monoclinic W₂MoS₃Se₃ [Cm, monoclinic] was studied in HSE06+D3(BJ), where its calculated electronic band gap equals 1.48 eV.
rhombohedral ordered Cd₀.₂₅Hg₀.₇₅Te [R3m, rhombohedral] (under 2 GPa pressure) was studied in Stillinger-Weber (force field), where its lowest zone-centre optic mode frequency (negative when imaginary) equals 27.24 cm-1.